| compound | symmetry | theory | bulk modulus B_0 [GPa] |
|---|---|---|---|
| Cu2ZnSiTe3S | #8 | r2SCAN | 62 |
| EuIr4In2Ge4 | #121 | r2SCAN | 149 |
| Ca2CuZn2P3 | #194 | r2SCAN+rVV10 | 79 |
| YHfAs2 | R-3m | r2SCAN | 106 |
| RhPd15B8 | #8 | r2SCAN | 186 |
| V2B3 | #63 | r2SCAN+rVV10 | 297 |
| ThOSe | P4/nmm | r2SCAN | 125 |
| Zr4C3 | #12 | PBEsol | 185 |